First-principles data

According to r2SCAN with spin–orbit coupling, conduction-band electrons in orthorhombic GeAsS in Pnna, orthorhombic has a Seebeck coefficient at 300 K (doping 1e+18 per cm³) of -537 μV/K, a Seebeck coefficient at 300 K (doping 1e+19 per cm³) of -342 μV/K, a Seebeck coefficient at 300 K (doping 1e+20 per cm³) of -170 μV/K and a Seebeck coefficient at 300 K (doping 1e+21 per cm³) of -60 μV/K.